Calculated properties

Within HISS, Cl_i in a-In₂O₃ (at a site where it is a chloride anion at net charge -1, Cl bound to In neighbors at 2.48 and 2.82 Å, electron chemical potential at the CBM, μ_Cl = ½μ(Cl₂)) (remark: a learned potential made the glass; not checked against measurements; one site in one model) is found to have an energy required to form the defect in charge state -1 of -1.63 eV.
the reaction Al(Me-amd)Cl* → Al(Me-amd)* + Cl* on Al-terminated Ni2Al3(10-11) (Me-amd: N,N'-dimethylacetamidinate) was studied in optB88-vdW//rev-vdW-DF2 (remark: this method puts whole depositions too far uphill), where its reaction energy relative to isolated adsorbed species, without coadsorbate interactions equals 0.26 eV.
A vacant O site next to a vacant Zr site in ordered Hf₀.₅Zr₀.₅O₂ (No. 7) (O site, CN = 1 Hf + 2 Zr, ⟨d⟩ = 2.11 Å, M = 1 μB (q = -1) and 0 μB (q = -2)) was studied in HISS (remark: one charge is never the lowest (negative U); the host also self-traps holes; from an extrapolated curve; such barriers missed their lab check, and real ones can be far lower), where its classical hole capture barrier at charge -2 from the configuration coordinate diagram equals 0.04 eV.
The band of the antisymmetric N-H stretch of NH2 bonded to Hf (2 modes per cell) at the reacting site after the step N-Hf(NH2)(NEtMe)2* + NH3 → N-Hf(NH2)2(NEtMe)* + HNEtMe (earlier: Hf(NEtMe)4 binds at N-H and loses NEtMe as HNEtMe, then NH3 replaces the grafted group's NEtMe with NH2, releasing HNEtMe) on β-Si₃N₄(0001) (NH₂: 6.0 nm⁻², NH: 6.0 nm⁻²) (computational cell 1.5 nm² in area) was studied in r²SCAN+rVV10 (remark: the product may have lower forms), where its mean bond length ⟨r⟩ of the stretching bonds equals 1.012 Å and its interatomic force constant along the bond axis, from the Cartesian Hessian equals 41.7 eV/Å².
polar orthorhombic Pca2₁ HfO₂ with Y on an Hf site paired with a vacant O site at the 180° domain wall on (100) (DW with inverted tetragonal pattern and registered polar layers, defect charge +1, at (0, 0, 0) and (-0.25, -0.25, -0.25) in non-polar parent-cell coordinates, 3c-O site, wall area per defect 51 Å²) was studied in PBEsol on r²SCAN+rVV10 geometries (remark: not checked against measurements; the defect changes its form as the wall passes; uncorrected for its images' field, which can attract the wall), where its magnitude of the energy change of the defect from one domain to the other equals 0.674 eV.
Within LAK on r²SCAN geometries, an O atom (bonded to 2 In and 2 Zn; 2.61 Å from the defect) at interstitial H (charge -1; as H on metal; nearest metals Zn at 1.6 Å, Zn at 1.8 Å, Zn at 2.5 Å, In at 2.9 Å and Zn at 3.3 Å) in amorphous indium-zinc oxide (1:2 In:Zn) (remark: such values missed their lab check; a learned potential made the glass; usually not the lowest form at this charge; the sign means little, as η is near 1) is found to have a C_Q(¹⁷O) of 2.48 MHz.
Within ωB97M-V//ωB97X-D3(BJ), gaseous VCl3(NiPr2) (name: trichloro(diisopropylamido)vanadium) (remark: spin-contaminated; the ion is at best metastable) is found to have a ΔE for cation relaxation from the neutral equilibrium structure of -0.27 eV.
Within r²SCAN+rVV10, the ligand transfer F* + SiHCl(CH3)2 → Cl* + SiHF(CH3)2, which hands Cl to a top Pb atom (originally bonded to 7 F) on β-PbF₂(111) slab (periodic surface cell, 1.35 nm² in area) is found to have a ZPE correction to the activation energy from the adsorbed state of -0.01 eV, a ZPE(TS) − ZPE(separated reactants) of 0.03 eV and a zero-point vibrational energy correction to the adsorption energy before reaction of 0.03 eV.
the gas-phase conversion of SiBr₄ to SiHCl₂SiBr₃ via silylation by SiH₂Cl₂ with release of HBr was studied in ωB97X-D3(BJ), where its reacting Si-Br bond length in reactant 1 equals 2.18 Å, its MBO of the reacting Si–Br bond in reactant 1 equals 1.26, its q_Hirshfeld(Si) in the first reactant equals 0.25 e, its second reactant's reacting H–Si bond length equals 1.47 Å and its H–Si Mayer bond order in the second reactant (reacting bond) equals 0.94.
the reaction RuF5* → RuF4* + F* on Al-terminated RuAl(100) precovered with 5.6 CH3 per nm² (1.07 nm² cell) was studied in rev-vdW-DF2 (remark: this method puts whole depositions too far uphill; the layer rearranges into a higher form than its reference, and a lower one may exist), where its reaction energy relative to isolated adsorbed species, without coadsorbate interactions equals -1.60 eV.
A Ga atom (bonded to 4 O at 1.82 to 1.89 Å) (the higher in coupling of 2 such) in amorphous In-Ga-Zn oxide (In:Ga:Zn = 2:3:1) (defect-free, quenched sample 7) was studied in r2SCAN (remark: such values missed their lab check; a learned potential made the glass), where its ⁷¹Ga quadrupole coupling constant (C_Q) equals 17.4 MHz and its quadrupole asymmetry parameter η equals 0.33.
Within PBEsol on rescaled r²SCAN geometries, decohesion at a (0001) layer of cobalt atoms substituting for ruthenium in hexagonal Ru (No. 194) (Co coverage of the plane 15.79 atoms nm⁻² or 1 per primitive 1×1 cell, no net cell charge, cleavage through a 2.13 Å interlayer gap) (remark: not checked against measurements) is found to have a relaxed W_sep (total for the two surfaces) of 5.48 J m-2.